PBEsol gives the (1 1 0) surface of Ni2PdCo in No. 123 (9.1 Å thin film) a net magnetization of 0.88 μ_B/atom.
PBEsol predicts that the neutral C vacancy (V_C) in AuTa4SiC2 in No. 187 (simulation box of 32 atoms) has a mean density of states in a window of roughly ±0.4 eV centred on E_F of 0.478 states/eV per atom.
HSE06 predicts that WCs2O2F4 in No. 12 has a ΔH_f of -2.60 eV/atom.
r²SCAN predicts that cotunnite-type ZrO2 in Pnma has a theoretical density of 6.736 g/cm^3, a mean nearest-neighbour distance of 2.152 Å, an a of 5.581 Å, a unit cell dimension b of 3.349 Å, a c-axis lattice parameter of 6.500 Å and an average bond length from Zr to its 9 closest atoms of 2.280 Å. In the lab, ZrO2 (phase not stated) shows a density of 6000 kg/m³, or 6 g/cm³ (engineering ceramic).